First-principles data

compound & space group & method & cell volume per atom [Å^3/atom] \\
\hline
orthorhombic Mg2P2Pb & Pnma, No. 62 & r²SCAN & 24.0 \\
orthorhombic Ca2MgNP & Ima2, No. 46 & r²SCAN & 18.6 \\
monoclinic ClS4Sb3 & C2/m, No. 12 & r2SCAN+rVV10 & 23.2 \\
tetragonal GeMg2Pd4Si & P4/mmm, No. 123 & r²SCAN & 14.8 \\
Th2BeAlSi2 & Imm2 & r²SCAN & 20.4 \\
La2CuFeO6 & R-3 & r2SCAN+U & 11.8 \\
trigonal SSbSe & P3m1, No. 156 & PBEsol & 24.1 \\
trigonal Cd2In2LaSc & P3m1, No. 156 & PBEsol & 24.4 \\
monoclinic samarium niobate & P2/c, No. 13 & r²SCAN & 12.8 \\
CuAuCl4 & C2/c & optB86b-vdW & 25.4 \\
MgIr4Al3 & P4/mmm & PBEsol & 13.6 \\
monoclinic HgO5Te2 & P21, No. 4 & r2SCAN+rVV10 & 15.7 \\
Lu2PtZn & Fm-3m & r²SCAN & 20.1 \\
tetragonal As4InLiSi2 & I-4, No. 82 & r2SCAN+rVV10 & 22.6 \\
orthorhombic F7K2V & Cmme, No. 67 & r2SCAN+rVV10 & 15.2 \\
triclinic Ca7F12 & P-1, No. 2 & r2SCAN+rVV10 & 14.8 \\